PBEsol run on La₂Pd₄InAl intermetallic [P3̄m1, #164], Sn(In) defect, site fraction 1/4 finished: substitution energy = -0.26 eV
r²SCAN+D3(BJ)-ATM run on Cd₃SSeTe [Cc, #9], Bi(Te) defect, site fraction 1/6 (remark: doubtful: it includes the strain energy of another functional's geometry) finished: substitution energy = 2.22 eV
optB88-vdW run on La₂CuGa₄Al₃ intermetallic [C222, #21], In(Al) defect (5-fold site), site fraction 1/9 (remark: doubtful: it includes the strain energy of another functional's geometry) finished: substitution energy = 0.56 eV
PET-OMat-S (machine-learned potential) run on W₂Ru₃Ir₃ intermetallic [Pm, #6], Pd(Ir) defect (site 3 of 3), site fraction 1/12 finished: substitution energy = 0.78 eV
PBEsol run on Ca2MgZn3 [P63/mmc], Ag substituting for Mg, 1 in 6 finished: substitution energy = -0.41 eV
optPBE-vdW run on L10 NbIr, Ag(Nb) defect, site fraction 1/16 finished: substitution energy = 1.78 eV
mBEEF run on TiPd₄Al₃ intermetallic [R3̄m, #166], Sn(Al) defect (site 1 of 2), site fraction 1/12 (remark: doubtful: it includes the strain energy of another functional's geometry) finished: substitution energy = 1.51 eV
PET-OMAD-S (machine-learned potential) run on InSbSe2 [R-3m], Br substituting for Se, 1 in 14 finished: substitution energy = 0.03 eV
PET-OMat-S (machine-learned potential) run on Zr₂AgSe₄ (zirconium silver selenide) [I4₁/amd, #141], Ti(Zr) defect, site fraction 1/8 finished: substitution energy = 0.65 eV
r2SCAN run on Ba₆IrPt₂ intermetallic [R3̄, #148], Co(Ir) defect, site fraction 1/4 finished: substitution energy = 2.21 eV
r2SCAN run on In₄NAs₃ [P2₁, #4], Pb(In) defect (site 2 of 4), site fraction 1/16 finished: substitution energy = 0.50 eV
r2SCAN run on Pd₂NiAg₃Sn₂ intermetallic [Pm, #6], Au(Pd) defect (site 2 of 2), site fraction 1/8 finished: substitution energy = 0.54 eV